Simulation summary

r2SCAN run on NiAl2 [I4/mmm], (100) surface, 6.0 Å film finished: surface energy γ = 1.64 J/m2
r2SCAN run on Cr-Pt compound CrPt5 [P4/mmm, tetragonal] (remark: doubtful) finished: cell volume per atom = 15.1 Å³ per atom
PBEsol run on Ba-Zn compound Ba2Zn, (110)-oriented film, approximately 12 Å thick finished: work function φ = 2.50 eV
r2SCAN run on LaBi2Sb2 (lanthanum bismuth antimonide) [Cmcm, orthorhombic], (100) face, d_slab = 9.0 Å finished: electronic density of states near the Fermi level (within about 0.2 eV) = 0.542 states/eV per atom
LDA run on RuB [P-6m2], Ag substituting for Ru, 1 in 18 finished: electronic density of states near the Fermi level (within about 0.4 eV) = 0.356 states/eV per atom
HISS run on Sr-Pd-Zn-Ga compound SrPdZnGa2 [I-4m2, tetragonal], (100) face, d_slab = 6.6 Å (remark: doubtful: it includes the strain energy of another functional's geometry) finished: surface energy γ = 0.90 J/m2
r2SCAN+rVV10 run on MgCoAs [Pnma], (110) surface, 8.4 Å film (remark: doubtful: it includes the strain energy of another functional's geometry) finished: surface energy γ = 1.47 J/m2
HSE06 run on CsRbHCl [R3m, rhombohedral], (11-20) face, d_slab = 6.8 Å finished: computed direct band gap = 3.388 eV